Computed values

At the DFT (r2SCAN) level, VMo in P4/nmm (2 + 2 superlattice) shows a mass density of 8.503 g cm⁻³, a ⟨dNN⟩ of 2.637 angstrom, a lattice parameter a of 3.063 angstrom, a lattice parameter c of 6.115 angstrom, a Mo–neighbour distance averaged over the 8 closest atoms of 2.666 angstrom and a V–neighbour distance averaged over the 8 closest atoms of 2.637 angstrom.